Computed values

Calculations on a free-standing 2D crystal of NbPdTe2 (P2_1/c) (2 monolayers) with HISS yield a work function of 4.8 eV.

With r2SCAN, we obtain for a (100) film of HfMn2P2 (about 8 Å thick (on the ordered crystal's own axes), with Re for the outermost Mn) a work function of 4.7 eV.

Calculations on the (110) surface of TiTaNbRh (F-43m) (4.5 Å film) with PBEsol yield a work function of 4.4 eV.

Calculations on the MgLaPd2Zn (100) surface (I-4m2) (4.0-Å-thick slab) with r2SCAN+SOC yield a work function of 3.5 eV.

With r2SCAN, we obtain for the Ti2Cr (101) surface (I4/mmm) (14.5-Å-thick slab) a work function of 3.5 eV.

Calculations on the LaAg4Al2 (100) surface (I4/mmm) (7.0-Å-thick slab) with r2SCAN yield a work function of 3.9 eV.

Calculations on the Hf2Au3Cu (110) surface (P4mm) (9.8-Å-thick slab) with HISS (remark: doubtful) yield a work function of 4.6 eV.

Calculations on the Sr8Ca (001) surface (I4/mmm) (5.9-Å-thick slab) with HSE06 yield a work function of 2.4 eV.

With r2SCAN, we obtain for the (100) surface of BaCoSi (P4/nmm) (3.9 Å film) a work function of 3.5 eV.

Calculations on the (010) surface of Se (Cmcm) (7.8 Å film) with PBEsol+D3(BJ) yield a work function of 5.0 eV. In experiments on Se (phase not stated), the work function is 5.9 eV (clean surface in vacuum).

With HSE06, we obtain for the La4RuIr (010) surface (Cmmm) (14.2-Å-thick slab) a work function of 2.7 eV.

With r2SCAN, we obtain for the Ca2LaIr (100) surface (Pnma) (7.5-Å-thick slab) a work function of 2.7 eV.